Computed values

Within r²SCAN+rVV10//rev-vdW-DF2, the reaction MoH2Cp2* → MoHCp2* + H* on Mo(110) precovered with 11.4 O per nm² (periodic surface cell of 1.75 square nanometres) (remark: the same calculation in rev-vdW-DF2 missed its lab check on clean surfaces' barriers; the layer has a lower arrangement that the search missed; the barrier may be far too high, as the path may not begin at the reactant's lowest pose; the layer rearranges into a higher form than its reference, and a lower one may exist; a lower path, on which other bonds change too, may exist; it binds differently on the clean surface) is found to have a ΔΔE_TS (covered − clean, each vs. gas phase) of 4.07 eV.
Within optB88-vdW//rev-vdW-DF2, RuO4* dissociation to RuO3* + O* on O/Ru(0001) with an initial coverage of 9.8 O atoms/nm² (periodic surface cell of 1.02 square nanometres) (remark: the same calculation in rev-vdW-DF2 missed its lab check on clean surfaces' barriers; the saddle has no imaginary mode on a rigid slab; the layer rearranges into a higher form than its reference, and a lower one may exist; it binds differently on the clean surface; the clean surface's value is doubtful) is found to have a ΔΔE_TS (covered − clean, each vs. gas phase) of 2.41 eV.